DFT (LDA) gives the (111) surface of Ni6In2C (Fm-3m) (13.0 Å film) (remark: doubtful: it includes the strain energy of another functional's geometry) an E_surf of 1.77 J m-2.
DFT (LDA) gives the (010) surface of YTaIr2Sb2 (Pmn21) (9.0 Å film) (remark: doubtful: it includes the strain energy of another functional's geometry) an E_surf of 1.67 J m-2.